Simulation summary

orthorhombic Ga<sub>2</sub>AlBP<sub>4</sub> (Amm2), uniaxially strained by -3% along [010]
functional: r²SCAN
longest Ga–X distance (X = first-shell neighbor): 2.376 angstrom
mean strain normal to the load axis: 0.695 %

rhombohedral SnSi<sub>3</sub> (R-3m), +1.5% (0001) biaxial strain
functional: HSE
computed direct gap E<sub>g</sub>,dir: 0.736 eV

monoclinic NiPdAg<sub>2</sub>O<sub>4</sub> (P2/m), +1% (001) biaxial strain
functional: r2SCAN+rVV10
computed direct gap E<sub>g</sub>,dir: 0.629 eV

monoclinic BaSr<sub>2</sub>CaSe<sub>4</sub> (P2/m), uniaxially strained by -2% along [100]
functional: AM05
computed electronic band gap: 1.91 eV

triclinic Bi<sub>5</sub>SbO<sub>8</sub>S (P1)
functional: r²SCAN
direction-averaged hole mass m<sub>h</sub> (harmonic mean): 2.067 m_e
isotropic shear modulus μ (Hill approximation): 19.57 GPa
Young's modulus E in the Hill approximation: 45.56 GPa
largest normal-mode wavenumber at the simulation cell's Brillouin-zone center: 665.6 cm-1
Voigt-Reuss-Hill Poisson ratio ν<sub>VRH</sub>: 0.164
v<sub>L</sub> (polycrystal): 2.511 km s⁻¹

monoclinic Sc<sub>5</sub>Au (C2/m)
functional: SOGGA
formation enthalpy: -0.24 eV/atom

orthorhombic CuAsTe (Pnma)
functional: r2SCAN+rVV10
mean atomic volume: 24.3 Å^3/atom

orthorhombic Sn<sub>4</sub>SiGe<sub>5</sub> (Imm2), -2% (010) biaxial strain
functional: r²SCAN
mean atomic volume: 26.5 Å^3/atom